Simulation summary

crystal & symmetry & functional & remark & incompressibility [GPa] & measured \\
\hline
Ba2 Ni1 O6 U1 & Fm-3m & DFT-r2SCAN & - & 126 & - \\
Mo4 Nb1 W5 & P4/mmm & MACE-MPA-0 (machine-learned potential) & - & 333 & - \\
C4 Ta3 Zr5 & Cm & DFT-r2SCAN & - & 162 & - \\
BaSrSbI & R3m & SevenNet-0 (machine-learned potential) & - & 31 & - \\
Ir1 Si1 Sr1 & P4/nmm & MACE-MPA-0 (machine-learned potential) & doubtful: it relaxed to a cell whose proportions differ from the given one's by over 8% & 39 & - \\
Hf1 Pd1 Ti1 & Pnma & SevenNet-0 (machine-learned potential) & - & 137 & - \\
In2 La1 Pd3 & P6₃/mmc & PET-OMAD-S (machine-learned potential) & - & 98 & - \\
Ca1 Ga4 Pd2 Si2 Sr1 & C2 & DFT-PBEsol & - & 86 & - \\
VCrRuGa & F-43m & PET-OMat-S (machine-learned potential) & - & 172 & - \\
Al4 Cr1 Mn4 Mo4 W3 & P-43m & DFT-r2SCAN & not the ground state; doubtful & 162 & - \\
Ca1 Pb2 S2 Sn1 Te2 & P2/m & MACE-MPA-0 (machine-learned potential) & - & 42 & - \\
Ge1 Si11 & C2 & Tersoff (force field) & - & 49 & - \\
As1 Pd4 Ru4 Sb3 & P-43m & DFT-r2SCAN & - & 166 & - \\
Be1 Ge1 Li1 Na1 Se4 & I-4 & DFT-r2SCAN & - & 38 & - \\
Pb4S2SeTe & C2/m & PET-OMat-S (machine-learned potential) & - & 47 & - \\
As2 P1 Rb6 Tl3 & C2 & DFT-r2SCAN & - & 16 & - \\
Cr2 Ga1 N1 & R3m & DFT-PBEsol & - & 194 & - \\
Cd3Hg2S2Se3 & R3m & MACE-MPA-0+D3(BJ) (machine-learned potential) & - & 49 & - \\
As8 Ge3 Hg2 Mg2 Pb1 & C2 & PET-OMat-S (machine-learned potential) & - & 47 & - \\
Mg2Pd3As2 & C2/m & MACE-MPA-0 (machine-learned potential) & doubtful: it relaxed to a cell whose proportions differ from the given one's by over 8% & 84 & - \\
Cd1 O3 Sn1 & P2₁/m & MACE-MPA-0 (machine-learned potential) & - & 96 & Cd1 O3 Sn1 (phase not stated): bulk modulus 185 GPa \\
Ti5NbAl2C4 & P-3m1 & DFT-PBEsol & - & 171 & - \\
Sr2NH & Fd-3m & DFT-PBEsol & - & 47 & - \\
NaLiCaBr4 & Cm & DFT-r2SCAN & - & 16 & - \\